Computed values

Compound & Functional & Transition-state energy relative to the adsorbed reactant [eV] \\
\hline
scission of surface-bound Si(CH$_3$)(OH) into surface-bound CH$_3$ and SiOH on Mo(110) & RPBE//rev-vdW-DF2 & 0.55 \\